rhombohedral SbGaSeTe2 in #160 | r2SCAN+D4 | theoretical band gap Eg 0.00 eV